Simulation summary

NbAl3 (space group I4/mmm), D022 structure, in compression along [100], other stresses relaxed
functional: DFT-r2SCAN
remark: past the first instability in r2SCAN
energy increase ΔE over the unstrained state at 12% compressive strain: 164.3 meV per atom
energy increase ΔE over the unstrained state at 13% compressive strain: 190.2 meV per atom
energy increase ΔE over the unstrained state at 14% compressive strain: 215.3 meV per atom